hexagonal SrIn₂P₂(101̄0)/rhombohedral RbYS₂(101̄4) | r²SCAN+rVV10 with HSE06 band edges | valence band offset (film relative to the substrate) 3.23 eV | conduction band offset (film relative to the substrate) 1.01 eV
P42/nmc HfO2(001) on Cmc21 Ca3Ti2O7(100) | r²SCAN+rVV10 with HSE06 band edges | valence band offset (film relative to the substrate) -0.752 eV | conduction band offset (film relative to the substrate) 1.52 eV
cubic CoO(100)/orthorhombic BaGeO₃(001) | r²SCAN+rVV10 with HSE06 band edges | valence band offset (film relative to the substrate) 3.14 eV | conduction band offset (film relative to the substrate) 1.24 eV
tetragonal Sr₄P₂O(001)/orthorhombic Si₂CN₄(100) | r²SCAN+rVV10 with HSE06 band edges | valence band offset (film relative to the substrate) 2.31 eV | conduction band offset (film relative to the substrate) -1.55 eV
monoclinic YTaO₄(010)/tetragonal BaS₃(101) | r²SCAN+rVV10 with HSE06 band edges | valence band offset (film relative to the substrate) -3.12 eV | conduction band offset (film relative to the substrate) 0.0619 eV
monoclinic Zn₂V₂O₇(021)/cubic GaSb(110) | r²SCAN+rVV10 with HSE06 band edges | valence band offset (film relative to the substrate) -3.30 eV | conduction band offset (film relative to the substrate) -0.461 eV
monoclinic NdSe₂(100)/cubic GaAs(100), lattice match 2 | r²SCAN+rVV10 with HSE06 band edges (remark: 4f levels left out) | valence band offset (film relative to the substrate) -0.575 eV | conduction band offset (film relative to the substrate) -1.44 eV
rhombohedral CaCN₂(112̄0)/cubic Rb₂O(111), lattice match 2 | r²SCAN+rVV10 with HSE06 band edges | valence band offset (film relative to the substrate) -0.490 eV | conduction band offset (film relative to the substrate) 1.62 eV
hexagonal WS₂(0001)/wurtzite-stannite Cu₂MgSiSe₄(010) | r²SCAN+rVV10 with HSE06 band edges | valence band offset (film relative to the substrate) 0.322 eV | conduction band offset (film relative to the substrate) -0.291 eV
orthorhombic PtO₂(010)/pyrochlore La₂Zr₂O₇(110) | r²SCAN+rVV10 with HSE06 band edges | valence band offset (film relative to the substrate) 0.258 eV | conduction band offset (film relative to the substrate) -3.18 eV
rhombohedral NaYS₂(101̄4)/α-Mg₃Sb₂(0001), lattice match 3 | r²SCAN+rVV10 with HSE06 band edges | valence band offset (film relative to the substrate) -2.67 eV | conduction band offset (film relative to the substrate) -0.0104 eV
orthorhombic SrZrO₃(010)/cubic PbS(100) | r²SCAN+rVV10 with HSE06 band edges | valence band offset (film relative to the substrate) -2.96 eV | conduction band offset (film relative to the substrate) 1.90 eV
trigonal CaMg₂Sb₂(0001)/tetragonal CuInS₂(110) | r²SCAN+rVV10 with HSE06 band edges | valence band offset (film relative to the substrate) 0.737 eV | conduction band offset (film relative to the substrate) 0.723 eV
hexagonal perovskite Ba₅Ta₄O₁₅(0001)/hexagonal GaN(112̄0) | r²SCAN+rVV10 with HSE06 band edges | valence band offset (film relative to the substrate) -1.66 eV | conduction band offset (film relative to the substrate) -0.507 eV
P41212 TeO2(110) on Pnma YF3(101) | r²SCAN+rVV10 with HSE06 band edges | valence band offset (film relative to the substrate) 3.84 eV | conduction band offset (film relative to the substrate) -2.35 eV
perovskite LaRhO₃(100)/cubic AgCl(110) | r²SCAN+rVV10 with HSE06 band edges | valence band offset (film relative to the substrate) 1.42 eV | conduction band offset (film relative to the substrate) 1.21 eV
TiO₂(112) (I4₁/amd)/orthorhombic CaTiO₃(010) | r²SCAN+rVV10 with HSE06 band edges | valence band offset (film relative to the substrate) -0.0280 eV | conduction band offset (film relative to the substrate) -0.362 eV
rock-salt NaH(100)/cubic Si(111), lattice match 3 | r²SCAN+rVV10 with HSE06 band edges | valence band offset (film relative to the substrate) -1.41 eV | conduction band offset (film relative to the substrate) 2.37 eV
tetragonal InGaAs₂(100) [zincblende (110)]/X₁-La₂SiO₅(101̄) | r²SCAN+rVV10 with HSE06 band edges | valence band offset (film relative to the substrate) 3.13 eV | conduction band offset (film relative to the substrate) -2.55 eV
cubic ZnSe(100)/hexagonal MoSe₂(0001), lattice match 2 | r²SCAN+rVV10 with HSE06 band edges | valence band offset (film relative to the substrate) -0.0248 eV | conduction band offset (film relative to the substrate) 0.916 eV
cubic AlAs(100)/monoclinic Al₂O₃(100) | r²SCAN+rVV10 with HSE06 band edges | valence band offset (film relative to the substrate) 3.79 eV | conduction band offset (film relative to the substrate) -0.872 eV
orthorhombic Ag₃PS₄(010)/tetragonal CuAlS₂(101) | r²SCAN+rVV10 with HSE06 band edges | valence band offset (film relative to the substrate) 0.00315 eV | conduction band offset (film relative to the substrate) -0.836 eV
rhombohedral Al₄C₃(0001)/rhombohedral RbDyO₂(0001) | r²SCAN+rVV10 with HSE06 band edges (remark: 4f levels left out) | valence band offset (film relative to the substrate) -1.56 eV | conduction band offset (film relative to the substrate) -4.45 eV
Pmc21 AlInN2(010) [wurtzite (10-10)] on P3221 SiO2(10-10) | r²SCAN+rVV10 with HSE06 band edges | valence band offset (film relative to the substrate) 2.41 eV | conduction band offset (film relative to the substrate) -2.94 eV
orthorhombic Ge₂ON₂(010)/paraelectric BaAl₂O₄(0001) | r²SCAN+rVV10 with HSE06 band edges | valence band offset (film relative to the substrate) 0.614 eV | conduction band offset (film relative to the substrate) -0.562 eV
cubic CaO(100)/cubic CdTe(100) | r²SCAN+rVV10 with HSE06 band edges | valence band offset (film relative to the substrate) -1.37 eV | conduction band offset (film relative to the substrate) 2.65 eV
half-Heusler YNiSb(110)/hexagonal MoTe₂(0001) | r²SCAN+rVV10 with HSE06 band edges | valence band offset (film relative to the substrate) 0.770 eV | conduction band offset (film relative to the substrate) -0.0380 eV
R-3m RbHoO2(0001) on Pbcm TlF(001) | r²SCAN+rVV10 with HSE06 band edges (remark: 4f levels left out) | valence band offset (film relative to the substrate) 2.80 eV | conduction band offset (film relative to the substrate) 4.37 eV
monoclinic Ga₄GeO₈(201̄)/hexagonal MoSe₂(0001) | r²SCAN+rVV10 with HSE06 band edges | valence band offset (film relative to the substrate) -4.29 eV | conduction band offset (film relative to the substrate) -1.44 eV
tetragonal NaMgAs(101)/orthorhombic As₂O₅(100), lattice match 2 | r²SCAN+rVV10 with HSE06 band edges | valence band offset (film relative to the substrate) 2.74 eV | conduction band offset (film relative to the substrate) 0.710 eV
hexagonal Na₃P(0001)/cubic BaSnO₃(110), lattice match 2 | r²SCAN+rVV10 with HSE06 band edges | valence band offset (film relative to the substrate) 3.11 eV | conduction band offset (film relative to the substrate) 1.68 eV
rocksaline MgMoN₂(101̄0)/monoclinic ScAl₃N₄(010) [wurtzite (11-20)], lattice match 2 | r²SCAN+rVV10 with HSE06 band edges | valence band offset (film relative to the substrate) 3.25 eV | conduction band offset (film relative to the substrate) -0.509 eV